First-principles data

## rhombohedral Cr2Se3 [R-3], neutral Cr vacancy (site 1 of 3), 30-atom cell
DFT (PBE) results
density of states within about 0.4 eV of the Fermi level: 0.380 states/eV per atom
spin polarisation near the Fermi level: 85.34 %
net spin moment of the cell: 30.07 μB
largest spin moment on one atom: 3.088 μB

## Sn6GeSi5 [No. 1], neutral Si vacancy (V_{Si}) (site 1 of 5), 24-atom cell, from the pure elements
r2SCAN meta-GGA results
remark: doubtful
defect formation energy: 1.10 eV

## Hf2CN [No. 123], neutral N vacancy (V_{N}), 32-atom cell, from the pure elements
PET-OMat-S (machine-learned potential) results
defect formation energy: 3.75 eV

## CoFe [No. 65], (100) face, 8.3 Å film
DFT (PBEsol) results
remark: doubtful
density of states within about 0.2 eV of the Fermi level: 1.058 states/eV per atom